Calculated properties

* decomposition of the BF adsorbate to B and F adatoms on ruthenium (0001): harmonic transition-state theory on optB88-vdW//rev-vdW-DF2 (remark: the same calculation in rev-vdW-DF2 missed its lab check on barriers) log10 of the forward rate constant in s⁻¹ (200 °C) -8.3, log10 of the forward rate constant in s⁻¹ (300 °C) -4.7, log10 of the forward rate constant in s⁻¹ (400 °C) -2.1, log10 of the backward rate constant in s⁻¹ (300 °C, per site at unit coverages) 7.0
* dissociation of adsorbed CH2CH into C2H2* and H* on Si-terminated t-MoSi2(112) (tetragonal): harmonic transition-state theory on rev-vdW-DF2 (remark: this method missed its lab check on barriers; the surface itself rearranges) log10 of the forward rate constant in s⁻¹ (200 °C) -1.7, log10 of the forward rate constant in s⁻¹ (300 °C) 0.6, log10 of the forward rate constant in s⁻¹ (400 °C) 2.3, log10 of the backward rate constant in s⁻¹ (300 °C, per site at unit coverages) 0.4
* the reaction H2* + F* → HF* + H* on N/Ti-terminated TiN(100): harmonic transition-state theory on rev-vdW-DF2 (remark: this method missed its lab check on barriers; freeing the products takes more than this barrier; DFT didn't follow the whole path; a reactant or product has no intact minimum) log10 of the forward rate constant in s⁻¹ (200 °C, per site at unit coverages) -2.9, log10 of the forward rate constant in s⁻¹ (300 °C, per site at unit coverages) -0.3, log10 of the forward rate constant in s⁻¹ (400 °C, per site at unit coverages) 1.5
* CCHCHCHCCHCH2CO(ads) → CH2CHCCHCHCHC(ads) + CO(ads) on Rh(111): harmonic transition-state theory on r2SCAN+rVV10//rev-vdW-DF2 (remark: the same calculation in rev-vdW-DF2 missed its lab check on barriers; the slab's lower magnetic state isn't used) log10 of the forward rate constant in s⁻¹ (200 °C) 5.5, log10 of the forward rate constant in s⁻¹ (300 °C) 6.9, log10 of the forward rate constant in s⁻¹ (400 °C) 7.9, log10 of the backward rate constant in s⁻¹ (300 °C, per site at unit coverages) -2.3